Computed values

| Compound | System | Theory | min. d(N–Hf), adsorbate N to surface Hf [Å] | Shortest N-H···O hydrogen bond length, from adsorbate H to acceptor O [Å] | Largest change in C-N bond length on adsorption [Å] | Largest change in N-H bond length on adsorption [Å] |
|---|---|---|---|---|---|---|
| aniline adsorbed on hydroxylated monoclinic HfO2(001), with 7.6 bridging OH per nm² | coverage 0.95 per nm², intact | r2SCAN+rVV10 | 2.43 | 2.15 | 0.031 | 0.014 |